formula	symmetry	case	method	remark	result
Ga interstitial in a-ZrO₂	-	energetically preferred site of each cell, arithmetic mean over cells	DFT-r2SCAN	not checked against measurements; a learned potential made the glass; a charge between them is left out, as it didn't stay on the guest	trap level E_t − E_v (3+/+) 3.07 eV
ordered In₀.₂₅Al₀.₇₅P	P-43m, No. 215	Clᵢ defect, alloy with an ordered atomic arrangement	r2SCAN with HSE06 band edges	a lower state may be missing; the host's gap may be too narrow	trap level E_t − E_v (+/−) 1.41 eV; trap depth E_c − E_t (+/−) 1.00 eV
wurtzite BeO	-	Agᵢ defect	DFT-HSE06	a lower state may be missing; the guest may have taken a host atom's site; the carriers may be the host's own; less sure for a partly filled d or f shell; the host's gap may be too narrow; this method missed its lab check	trap level E_t − E_v (+/0) 6.50 eV; trap depth E_c − E_t (+/0) 3.06 eV; trap level E_t − E_v (0/−) 7.06 eV; trap depth E_c − E_t (0/−) 2.50 eV
ordered ZnSe₀.₂₅S₀.₇₅	P-43m, No. 215	Si_S defect, alloy with an ordered atomic arrangement	r2SCAN with HSE06 band edges	a charge may not be stable; the host's gap may be too narrow	trap level E_t − E_v (2+/+) 0.54 eV; trap depth E_c − E_t (2+/+) 2.49 eV; trap level E_t − E_v (+/0) 0.71 eV; trap depth E_c − E_t (+/0) 2.32 eV